formula & symmetry & case & functional & remark & result \\
\hline
HfNiGa & P6̄2m & (101̄0) face, 17.6 Å film & r²SCAN+SOC & - & DOS near E_F (about ±0.2 eV) 0.443 states/eV per atom \\
PtPS & P213 & - & PET-OMat-S (machine-learned potential) & without LO-TO splitting & highest optical phonon frequency at Γ 382 cm^-1 \\
Ca₉Bi₃N₂ & P3̄m1 & neutral Va_Ca (13-fold site), 28-atom cell, from the pure elements & DFT (LDA) & - & formation energy E_f 1.01 eV \\
Mn₇P₄ & P6̄m2 & - & DFT (LDA) & - & DOS near E_F (about ±0.4 eV) 0.834 states/eV per atom; degree of spin polarisation around E_F 1.05 %; largest single-site spin moment (m_max) 3.682 μ_B \\
Pt5S4Se5Te & P3m1 & - & rVV10 & - & DOS near E_F (about ±0.4 eV) 0.324 states/eV per atom \\
Mg₄WTe₃O₁₆ & C2 & - & DFT-HSE06 & - & formation energy -1.88 eV/atom \\
Hf₂PtNiSi₂ & R3m & - & DFT-r2SCAN & doubtful & average electron effective mass 1.29 m_e \\
Hf₂V₂C₃N & Pmmm & - & DFT-r2SCAN & - & DOS near E_F (about ±0.4 eV) 0.522 states/eV per atom \\
Pd₆SiSb₂ & P31m & Bi_Sb, 1 in 12 & DFT-r2SCAN & - & DOS near E_F (about ±0.4 eV) 0.324 states/eV per atom \\
Ta₂BP & P6₃/mmc & (112̄0) face, 5.0 Å film & vdW-DF2 & - & WF 4.39 eV \\
SrTl₃ & Pm3̄m & (111) face, 8.4 Å film & vdW-DF3-opt1 & - & theoretical bandgap energy 0.00 eV \\
Ga₈P₄AsNSb₂ & Cm & - & vdW-DF2 & - & theoretical bandgap energy 0.00 eV \\
InGa₂AlO₆ & C2/c & (001) face, 10.4 Å film & DFT-HSE06 & - & theoretical smallest valence-to-conduction band gap at the same k-point 3.295 eV \\
Co₅Te₆ & R3̄ & (101̄1) face, 5.4 Å film & MACE-MPA-0 (machine-learned potential) & - & specific surface energy 0.38 J m⁻² \\
NiAlGe & F4̄3m & (110) face, 5.9 Å film & r²SCAN+rVV10 & - & WF 4.73 eV \\
InSbCl₆ & P312 & neutral Heᵢ, 24-atom cell, from the pure elements & mBEEF & doubtful: it includes the strain energy of another functional's geometry & formation energy E_f 0.21 eV \\
Au₈Zn₂Sn & C2/m & - & DFT-PBEsol & without LO-TO splitting & highest optical phonon frequency at Γ 170 cm^-1 \\
Rb2K2HgP2 & R-3m & As substituting for P, 1 in 8 & DFT-HSE06 & - & theoretical largest eigenvalue gap in the neighborhood of the Fermi level 1.471 eV; theoretical occupied-unoccupied gap 1.471 eV \\
Sn₂LaBi₃Pb₂O₁₂ & R3 & - & MACE-MPA-0+D3(BJ) (machine-learned potential) & - & formation energy -1.79 eV/atom \\
NaICl₂ & P6₃/mmc & - & DFT-r2SCAN & - & formation energy -1.19 eV/atom \\
Nb₂WMoC₄ & P3m1 & (112̄0) face, 5.9 Å film & DFT-PBEsol & - & DOS near E_F (about ±0.2 eV) 0.645 states/eV per atom \\
Cs₃H₂F & Immm & Ba_Cs (site 2 of 2), 1 in 27 & DFT-HSE06 & doubtful & substitution energy 0.19 eV \\
Zr₂AgS₄ & I4₁/amd & neutral Va_Zr, 28-atom cell, from the pure elements & DFT-HSE06 & doubtful: it includes the strain energy of another functional's geometry & formation energy E_f 3.06 eV \\
Pr₂NBi & P4/nmm & - & DFT-PBEsol & - & V/N 24.2 Å³/atom \\